Computed values

When GaNi2Sc3 [P4/mmm, No. 123] is calculated with PET-OMat-S (machine-learned potential), the formation energy is -0.54 eV/atom.

When ordered Hf0.5Ti0.5Ga2Al3 [I-42m, No. 121] is calculated with PBEsol (remark: doubtful: the cell and its end members may not have kept one structure), the energy of mixing from HfGa2Al3 and TiGa2Al3 in the P-4m2 structure is 5.652 meV/atom.

When GaAlS3 [Cmc21] is calculated with HSE06+D3(BJ), the calculated widest gap near the Fermi level is 3.503 eV and the calculated gap between filled and empty levels is 3.503 eV.

We ran HSE06 on antimony incorporated on the copper sublattice (SbCu) in L12 Cu3Pt (1 in 24) and found that its substitution energy is -0.87 eV.